At the r2SCAN level, TaNi2Ir (Cmcm) shows a states at Fermi level with spin-orbit coupling of 0.29 per eV per atom and a cohesive energy with spin-orbit coupling of 6.26 eV/atom.

At the r²SCAN+rVV10 level, monoclinic Ag$_3$Te$_2$Cl$_2$ (C2/m) shows a states at Fermi level with spin-orbit coupling of 0.30 per eV per atom.

At the r2SCAN level, TiTa2Sn (P4/mmm) shows a states at Fermi level with spin-orbit coupling of 0.76 per eV per atom.

According to r2SCAN, tetragonal Ir$_{12}$TiHf$_3$ (P4/mmm) has a states at Fermi level with spin-orbit coupling of 0.67 per eV per atom and a cohesive energy with spin-orbit coupling of 7.04 eV/atom.

At the r2SCAN level, monoclinic Hg$_2$Mg$_2$IO$_6$ (C2/m) shows a states at Fermi level with spin-orbit coupling of 0.05 per eV per atom.

At the r2SCAN level, orthorhombic In$_5$Ir$_2$Ba (Immm) shows a states at Fermi level with spin-orbit coupling of 0.48 per eV per atom.

According to r²SCAN+rVV10, Y6SnSi2Te3 (C2/m) has a states at Fermi level with spin-orbit coupling of 0.15 per eV per atom.

According to r2SCAN, rhombohedral ZnSbF$_6$ (R$\bar{3}$) has a states at Fermi level with spin-orbit coupling of 0.30 per eV per atom.

According to r2SCAN, tetragonal In$_2$Pt$_9$Co (P4/mmm) has a states at Fermi level with spin-orbit coupling of 0.74 per eV per atom.

At the r²SCAN+rVV10 level, triclinic Ta$_2$Te$_3$S (P$\bar{1}$) shows a states at Fermi level with spin-orbit coupling of 0.37 per eV per atom.

According to r2SCAN, tetragonal In$_2$AgPt$_2$ (P4/mbm) has a states at Fermi level with spin-orbit coupling of 0.31 per eV per atom.

According to r2SCAN, NaTl (Cmcm) has a states at Fermi level with spin-orbit coupling of 0.43 per eV per atom.